Calculated properties

Calculations on a Si atom (in Cl3Si; bonded to 3 Cl, and to N of the surface) of reacted SiCl4 (split into Cl3Si (on N and Si) and Cl (on Si)) on clean (0001) surface of β-Si₃N₄ (coverage = 0.67/nm2) with r2SCAN+rVV10 (remark: the surface is metastable, as it has a lower form; other products may be lower) yield a shortest bond length Si-Cl of 2.00 Å, a longest bond length Si-Cl of 2.15 Å, a bond length Si-N (to the surface) of 1.71 Å and a height above the adsorbate-free surface's top heavy atom of 1.4 Å.